DFT results

At the PET-OMat-S (machine-learned potential) level, Sc-site Ti (12-fold site) in Sc₆Sn₂Si [P31m] (1 in 18) shows a substitutional energy of 0.26 eV.